Computed values

Task: estimate the HSE06 hybrid DFT result for a Ru interstitial defect (Ru_i) in tellurantimony (antimony telluride) (chemical potentials referenced to the elemental phases) (remark: an unsure finite-size correction; a lower state may be missing; a hybrid suits this metal reservoir poorly; not checked against measurements).
Answer: energy of defect formation with the Fermi level at the gap centre 1.14 eV, lowest-formation-energy charge state at midgap -2 e, formation energy at the VBM for charge state +1 0.97 eV and formation energy at the VBM for charge state -2 1.57 eV